Calculated properties

Task: estimate the detailed balance with unit sticking on rev-vdW-DF2 result for CH$_3$C(CH$_3$)NH adsorbed on the Mo(110) surface (remark: this method missed its lab check on binding energies).
Answer: base-10 logarithm of the desorption rate constant in s⁻¹ at 200 °C -3.9, base-10 logarithm of the desorption rate constant in s⁻¹ at 300 °C -0.1 and base-10 logarithm of the desorption rate constant in s⁻¹ at 400 °C 2.6

Q: What does detailed balance with unit sticking on r²SCAN+rVV10//rev-vdW-DF2 give for the Al[CH$_3$CH(CH$_2$)CH$_3$]2F adsorbate on the Al-terminated Al$_3$Ti(110) slab (remark: the same calculation in rev-vdW-DF2 missed its lab check on binding energies; some starts fell apart, so it may be short-lived)?
A: The base-10 logarithm of the desorption rate constant in s⁻¹ at 200 °C is 0.3, the base-10 logarithm of the desorption rate constant in s⁻¹ at 300 °C is 3.5 and the base-10 logarithm of the desorption rate constant in s⁻¹ at 400 °C is 5.8.

Task: estimate the detailed balance with unit sticking on optB88-vdW//rev-vdW-DF2 result for NiCl$_2$ adsorbed on NiSi(111) exposing both Ni and Si atoms (remark: the same calculation in rev-vdW-DF2 missed its lab check on binding energies).
Answer: base-10 logarithm of the desorption rate constant in s⁻¹ at 200 °C -25.1, base-10 logarithm of the desorption rate constant in s⁻¹ at 300 °C -17.8 and base-10 logarithm of the desorption rate constant in s⁻¹ at 400 °C -12.7

Q: What does detailed balance with unit sticking on r²SCAN+rVV10//rev-vdW-DF2 give for N2H4 adsorbed on Ru(10-15) (remark: the same calculation in rev-vdW-DF2 missed its lab check on binding energies)?
A: The base-10 logarithm of the desorption rate constant in s⁻¹ at 200 °C is -6.2, the base-10 logarithm of the desorption rate constant in s⁻¹ at 300 °C is -2.2 and the base-10 logarithm of the desorption rate constant in s⁻¹ at 400 °C is 0.5.

Q: What does detailed balance with unit sticking on r²SCAN+rVV10//rev-vdW-DF2 give for Al(C2H5)2(EtCp) adsorbed on Al/Ir-terminated IrAl(110) (remark: the same calculation in rev-vdW-DF2 missed its lab check on binding energies)?
A: The base-10 logarithm of the desorption rate constant in s⁻¹ at 200 °C is -20.2, the base-10 logarithm of the desorption rate constant in s⁻¹ at 300 °C is -12.9 and the base-10 logarithm of the desorption rate constant in s⁻¹ at 400 °C is -7.8.

Task: estimate the detailed balance with unit sticking on r²SCAN+rVV10//rev-vdW-DF2 result for AlCl adsorbed on the (100) facet of RuAl with Al as the terminating layer (remark: the same calculation in rev-vdW-DF2 missed its lab check on binding energies).
Answer: base-10 logarithm of the desorption rate constant in s⁻¹ at 200 °C -0.4, base-10 logarithm of the desorption rate constant in s⁻¹ at 300 °C 2.4 and base-10 logarithm of the desorption rate constant in s⁻¹ at 400 °C 4.3

Task: estimate the detailed balance with unit sticking on r²SCAN+rVV10//rev-vdW-DF2 result for C$_2$H$_4$ adsorbed on the (111) facet of CoSi$_2$ with Si as the terminating layer (remark: the same calculation in rev-vdW-DF2 missed its lab check on binding energies).
Answer: base-10 logarithm of the desorption rate constant in s⁻¹ at 200 °C 5.9, base-10 logarithm of the desorption rate constant in s⁻¹ at 300 °C 7.8 and base-10 logarithm of the desorption rate constant in s⁻¹ at 400 °C 9.1

Q: What does detailed balance with unit sticking on optB88-vdW//rev-vdW-DF2 give for cyclo[CH2CH2CH2CHCH] adsorbed on Si-terminated NbSi2(10-12) (remark: the same calculation in rev-vdW-DF2 missed its lab check on binding energies)?
A: The base-10 logarithm of the desorption rate constant in s⁻¹ at 200 °C is 6.9, the base-10 logarithm of the desorption rate constant in s⁻¹ at 300 °C is 8.8 and the base-10 logarithm of the desorption rate constant in s⁻¹ at 400 °C is 10.1.